Calculated properties

According to transition-state theory on optB88-vdW//r2SCAN+rVV10 (no better than guessing on published processes), the initial uptake of HfI4 with no inhibitor on clean cobalt (0001) versus OH-terminated amorphous SiO₂ (4.1 OH/nm²) (at 10 Pa precursor) (remark: r2SCAN+rVV10 missed its lab check on sticking probabilities; first steps on ideal surfaces, not a film's selectivity; one patch of a glass that a learned potential made; the reference surface relaxed to a lower form; the slab has a lower form; this approach missed its lab check on selectivity; uptake on Co(0001) may be too high) has an orders of magnitude by which uptake on Co(0001) is faster than on SiO₂ at 150 °C of 0.0, an orders of magnitude by which uptake on Co(0001) is faster than on SiO₂ at 250 °C of 0.0 and an orders of magnitude by which uptake on Co(0001) is faster than on SiO₂ at 350 °C of 0.0.